Calculated properties

* K2YAcTe4 (P2/m): r²SCAN shifted to the HSE06 gap + SOC long-wavelength limit of the optical refractive index n_∞ 2.41, high-frequency relative permittivity 5.82, n(589 nm) 2.69, birefringence Δn at long wavelengths 0.150, optical birefringence at 589 nm 0.272, direct absorption onset at α = 1 μm⁻¹ 2.50 eV
* FeLa2O5 (Pnma): r²SCAN+U net magnetic moment μ 0.5 Bohr magnetons per atom
* CoCr2B2 (P4/mbm): r2SCAN mean Bader basin volume V_Bader of Cr 8.6 Å^3, mean Bader basin volume V_Bader of Co 10.4 Å^3, mean Bader basin volume V_Bader of B 8.6 Å^3
* Ag4GaAl (P-1): r2SCAN plasma frequency 6.58 eV, rms band velocity at the Fermi level 10.3 ×10⁵ m/s, product of electrical resistivity ρ and carrier mean free path λ 12.4 ×10⁻¹⁶ Ω m², smallest principal plasma frequency 5.92 eV, highest plasma frequency ω_p in any direction 7.06 eV, ρλ product along the best axis 11.1 ×10⁻¹⁶ Ω m²
* In3PtK3O8 (R-3m): r2SCAN hull distance 0.0 meV/atom, atomisation energy per atom 4.18 eV/atom, ρ 5.78 g/cm3, formation energy E_f calculated with spin–orbit coupling (SOC) -1.640 eV/atom
* Ho3NSe3 (C2/c): HSE06 (remark: 4f levels left out) theoretical smallest valence-to-conduction band separation at the same k-point 2.34 eV
* C4H4ClN3 (P21/c): r²SCAN + SOC spin splitting of the valence band 0.00 meV, spin-splitting parameter α of the valence band 0.00 eV Å, CB spin splitting 0.00 meV, conduction-band spin-splitting constant α 0.00 eV Å
* SnTl2Br6 (I4/m): r²SCAN+rVV10 hull distance 0.0 meV/atom, atomisation energy per atom 2.79 eV/atom, ρ 5.94 g/cm3, formation energy E_f calculated with spin–orbit coupling (SOC) -0.851 eV/atom
* potassium pentazolate (Pnma): r2SCAN elastic constant C44 5.5 GPa, elastic constant C55 8.0 GPa, elastic constant C66 6.9 GPa
* In2Ag2Cu (C2/c): r2SCAN plasma frequency 5.87 eV, rms band velocity at the Fermi level 10.9 ×10⁵ m/s, product of electrical resistivity ρ and carrier mean free path λ 16.3 ×10⁻¹⁶ Ω m², smallest principal plasma frequency 5.16 eV, highest plasma frequency ω_p in any direction 6.58 eV, ρλ product along the best axis 13.5 ×10⁻¹⁶ Ω m²
* Cs2NaRhBr6 (P-3m1): r²SCAN+rVV10 absolute value of eQV_zz/h at the sodium nucleus 0.786 MHz, highest-frequency Na NQR line 0.393 MHz, principal EFG component V_zz at the Rh site -0.055 ×10²¹ V/m², Rh quadrupolar asymmetry parameter η_Q 0.00, principal EFG component V_zz at the Br site 38.9 ×10²¹ V/m², Br quadrupolar asymmetry parameter η_Q 0.08
* GdBi3Cr4O12 (Pm): r²SCAN+U μ_0M_s 0.35 T
* Pd3Y4Si (Pmm2): r2SCAN (remark: metallic, and in good metals electrons carry most of the heat) ratio of bulk to shear moduli (K/G) 3.28, speed of sound (longitudinal) 4.38 km s⁻¹, transverse elastic wave velocity v_t 2.04 km s⁻¹, average speed of sound 2.29 km s⁻¹, Debye temperature 242 K, minimum lattice thermal conductivity 0.59 W m-1 K-1
* cubic K2SnCl6 (Fm-3m): r²SCAN+rVV10 elastic constant C11 28.9 GPa, elastic constant C12 15.3 GPa, elastic constant C44 13.5 GPa
* AlPtSm (Pnma): r2SCAN elastic constant C11 159 GPa, elastic constant C12 85.8 GPa, elastic constant C13 96.2 GPa, elastic constant C22 164 GPa, elastic constant C23 96.6 GPa, elastic constant C33 154 GPa
* Ga6PtRhBa2 (R-3m): r2SCAN (remark: metallic, and in good metals electrons carry most of the heat) ratio of bulk to shear moduli (K/G) 1.93, speed of sound (longitudinal) 4.23 km s⁻¹, transverse elastic wave velocity v_t 2.34 km s⁻¹, average speed of sound 2.61 km s⁻¹, Debye temperature 276 K, minimum lattice thermal conductivity 0.63 W m-1 K-1